Within r2SCAN+rVV10, tetragonal AlLa5Te4 in I4/m, No. 87 is found to have a DOS at EF of 0.44 per eV per atom.